Calculated properties

We ran r2SCAN + SOC on C30H28N2NiS4 (space group P-1) and found that its valence spin splitting is 0.00 meV, its valence spin splitting coefficient α is 0.00 eV Å, its conduction spin splitting is 0.00 meV and its conduction spin splitting coefficient α is 0.00 eV Å.
When K2RaNb2O7 (space group I4/mmm) is calculated with r2SCAN + SOC, the valence spin splitting is 0.00 meV, the valence spin splitting coefficient α is 0.00 eV Å, the conduction spin splitting is 0.00 meV and the conduction spin splitting coefficient α is 0.00 eV Å.
When CeBaNa2F8 (space group No. 119) is calculated with r2SCAN + SOC, the valence spin splitting is 0.00 meV and the conduction spin splitting is 0.00 meV.
We ran r2SCAN + SOC on Y3Li4SbSe8 (space group No. 166) and found that its valence spin splitting is 0.00 meV, its valence spin splitting coefficient α is 0.00 eV Å, its conduction spin splitting is 0.00 meV and its conduction spin splitting coefficient α is 0.00 eV Å.
We ran r2SCAN + SOC on C10H22O2Sn (space group No. 2) and found that its valence spin splitting is 0.00 meV, its valence spin splitting coefficient α is 0.00 eV Å, its conduction spin splitting is 0.00 meV and its conduction spin splitting coefficient α is 0.00 eV Å.
When SrS3 (space group No. 41) is calculated with r2SCAN + SOC, the valence spin splitting is 0.00 meV and the conduction spin splitting is 0.00 meV.
When Ac2NTeF (space group I-4m2) is calculated with r2SCAN + SOC, the valence spin splitting is 15 meV, the valence spin splitting coefficient α is 0.22 eV Å and the conduction spin splitting is 0.00 meV.
We ran r2SCAN + SOC on ZnK2S2 (space group No. 72) and found that its valence spin splitting is 0.00 meV, its valence spin splitting coefficient α is 0.00 eV Å, its conduction spin splitting is 0.00 meV and its conduction spin splitting coefficient α is 0.00 eV Å.
When LuLiCl4 (space group No. 13) is calculated with r2SCAN + SOC, the valence spin splitting is 0.00 meV, the valence spin splitting coefficient α is 0.00 eV Å, the conduction spin splitting is 0.00 meV and the conduction spin splitting coefficient α is 0.00 eV Å.
When BaNaAsF6 (space group No. 149) is calculated with r2SCAN + SOC, the valence spin splitting is 26 meV and the conduction spin splitting is 0.00 meV.
We ran r2SCAN + SOC on AgCs5As2 (space group No. 166) and found that its valence spin splitting is 0.00 meV, its valence spin splitting coefficient α is 0.00 eV Å, its conduction spin splitting is 0.00 meV and its conduction spin splitting coefficient α is 0.00 eV Å.
We ran r2SCAN + SOC on Ba8P3NCl4 (space group No. 166) and found that its valence spin splitting is 0.00 meV, its valence spin splitting coefficient α is 0.00 eV Å, its conduction spin splitting is 0.00 meV and its conduction spin splitting coefficient α is 0.00 eV Å.